First-principles data

diffusion of the interstitial C along the coincidence interface of Si-terminated CoSi2(111) with N-terminated WC-type TaN(0001), 7:12 surface unit cells, twist angle 10.9°, in-plane strain in TaN of -2.2% and -2.2% by RPBE (remark: the same calculation in r2SCAN missed its lab check; an idealized interface; the defect's lowest form includes an antisite, and might come apart; some host atoms leave their sites in the lowest form; a lower structure may exist; the clean interface may be only metastable) -> migration barrier in the easiest direction minus the bulk's 1.74 eV, migration barrier in the easiest direction minus the bulk's, plus the segregation energy -0.72 eV
O-vacancy diffusion along the (100) twin boundary in m-ZrO2, charge 0 by r²SCAN (remark: this method missed its lab check; a carrier is delocalized, so it depends on the cell's size; not relaxed in its magnetic state) -> migration barrier in the easiest direction minus the bulk's -0.16 eV, migration barrier in the easiest direction minus the bulk's, plus the segregation energy -0.13 eV